Simulation summary

When gaseous MnF2 (name: manganese difluoride) is calculated with binary-encounter-Bethe (BEB) theory on G0W0 levels//ωB97X-D3(BJ) (remark: not checked against measurements), the total cross section for ionization by electron impact at 100 eV is 6.03 Å², the total cross section for ionization by electron impact at 200 eV is 5.62 Å², the total cross section for ionization by electron impact at 500 eV is 3.81 Å² and the total cross section for ionization by electron impact at 1000 eV is 2.46 Å².